Computed values

Compound, Space group, System, Method, Remark, Result
Ag12AlSn3, P4/mmm, -, DFT (r2SCAN), "doubtful: the k-mesh, or the interpolation on it, may be too coarse", lattice parameter along the a axis 4.181 Å; unit-cell parameter c 16.73 Å
Co₄NbZr, F-43m, "Sc-for-Zr substitution, 1/4 substitution", DFT (r2SCAN), -, N(E) within ~0.4 eV of EF 1.101 states/eV per atom; spin polarization P close to the Fermi level 4.65 %; net magnetic moment of the simulation cell (spin only) 20.2 Bohr magnetons; maximum spin magnetic moment on a single atom 1.477 Bohr magnetons
Ga4TeS3, Cm, "sheet, 2 layers", HSE06+D3, doubtful, CBM depth below vacuum 3.4 eV
FeTaGe, P6₃mc, -, SOGGA, -, N(E) within ~0.4 eV of EF 0.736 states/eV per atom; spin polarization P close to the Fermi level -39.31 %; maximum spin magnetic moment on a single atom 0.917 Bohr magnetons
NiMgO₃, R-3, "(0001) surface plane, film thickness 13.5 Å", HISS, -, computed band-gap energy 3.4 eV
Al₂AuZr₂, C2/m, -, hybrid DFT (HSE06), -, bulk modulus B0 127 GPa
ZnV₂N, P6₃/mmc, "(10-10) surface plane, film thickness 5.0 Å", r2SCAN+rVV10, -, N(E) within ~0.2 eV of EF 0.817 states/eV per atom
NiFeMn₂, P4/mmm, "Cu-for-Fe substitution, 1/8 substitution", DFT (r2SCAN), doubtful, "lattice parameter along the a axis 2.874 Å; unit-cell parameter c 5.886 Å; ⟨dNN⟩ (dopant site, 8-fold coordination) 2.518 Å; per-atom volume change ΔV/V0 0.996 %"
CuLa₃, Pnma, "(1 0 0) surface plane, film thickness 3.5 Å", DFT-PBEsol, -, computed band-gap energy 0.0 eV
Ru2IrCo2, R3m, "Au substituting for Co (next to 6 Co and 6 Ru), 25% Au", DFT-PBEsol, -, "lattice parameter along the a axis 2.657 Å; unit-cell parameter c 32.10 Å; ⟨dNN⟩ (dopant site, 12-fold coordination) 2.760 Å; per-atom volume change ΔV/V0 5.365 %"
InKSbH, R3m, "(11-20) surface plane, film thickness 11.3 Å", r2SCAN+D3(BJ), -, IP 4.1 eV
VTi₃N₄, Cmmm, "neutral vanadium-on-Ti antisite defect (site 1 of 2), cell size N_atoms = 32", DFT-PBEsol, -, N(E) within ~0.4 eV of EF 0.515 states/eV per atom
Ba2CaMg3, P4/mmm, "neutral Ba vacancy, 24-atom cell", HISS, -, N(E) within ~0.4 eV of EF 0.828 states/eV per atom
La₄H₁₁F, Cm, -, DD-r2SCANH, -, computed band-gap energy 2.3 eV
YIrSi3, I4mm, "(100) surface, 8.3 Å film", r2SCAN+SOC, doubtful: it includes the strain energy of another functional's geometry, surface energy γ 1.3 J/m^2
SrNiCuSi, R3m, -, DFT (LDA), -, N(E) within ~0.2 eV of EF 0.467 states/eV per atom; average Fermi velocity 5.547 10⁵ m/s